Within SOGGA, a (001) slab of AgHfSc (~12 Å thick ({001} of the parent tetragonal lattice)) is found to have a mean density of states in a window of roughly ±0.2 eV centred on EF of 1.683 states/eV per atom.

The (010) face of ordered Sn0.25Si0.25Ge0.5 [Pmc21] (H-passivated thin film, t = 21.3 Å) was studied in DFT-HSE06, where its EA equals 3.70 eV.

Within DFT-PBEsol, the (10-11) face of Co2Sb3 [R-3c] (10.5 Å thin film) is found to have a mean density of states in a window of roughly ±0.2 eV centred on EF of 0.889 states/eV per atom.

TiZrHfS6 [Cm] was studied in HSE12s, where its calculated electronic band gap equals 1.44 eV.

The (100) face of CoAg2Ba2O2Se2 [I4/mmm] (8.1 Å thin film) was studied in SevenNet-0 (machine-learned potential), where its E_surf equals 0.55 J m⁻².

Within PET-OMat-S (machine-learned potential), the (110) face of Ag2ScY3 [P4/mmm] (7.5 Å thin film) is found to have an E_surf of 0.86 J m⁻².

The (11-20) surface of Be2HgZnTe4 [P3m1] (4.2 Å film) was studied in DFT-HSE06, where its calculated electronic band gap equals 3.31 eV.

Within DFT-r2SCAN, the (100) surface of Nb8Co [I4/mmm] (4.8 Å film) is found to have a mean density of states in a window of roughly ±0.2 eV centred on EF of 0.835 states/eV per atom, a spin polarization near EF of 1.26 % and a highest spin moment of any atom of 1.719 μ_B.

Within vdW-DF2, the (100) face of Ni2HfSi2 [P4/nmm] (7.4 Å thin film) is found to have a vacuum work function of 4.67 eV.

Within PET-OMat-S (machine-learned potential), the Co_Fe defect (14-fold site) in Fe5V4Nb [P4/mmm] (1 out of 20) is found to have a substitution energy of 0.13 eV.

The Ge_Al defect in Al4Ag [C2/m] (1 out of 24) was studied in DFT-r2SCAN, where its substitution energy equals 0.58 eV.

Zn3Pd2 [R-3m] was studied in MS1 (remark: doubtful), where its mean density of states in a window of roughly ±0.4 eV centred on EF equals 0.210 states/eV per atom.

β-Nb2C was studied in DFT-PBEsol, where its mean density of states in a window of roughly ±0.4 eV centred on EF equals 0.484 states/eV per atom.

Within mBEEF, the (100) face of Ga2La5 [C2/c] (8.0 Å thin film) is found to have a mean density of states in a window of roughly ±0.2 eV centred on EF of 1.158 states/eV per atom.

Within DFT-PBEsol, the Pb_V defect in wakefieldite (VYO4) (1 out of 6) (remark: doubtful) is found to have a calculated largest energy gap near the Fermi level of 2.832 eV. Measurements on undoped VYO4 (I41/amd) find a band gap of 3.7 eV (host lattice of activated phosphor).

Within DFT-r2SCAN, the (110) surface of TiTaMoRh [F-43m] (11.1 Å film) is found to have a mean density of states in a window of roughly ±0.2 eV centred on EF of 0.628 states/eV per atom.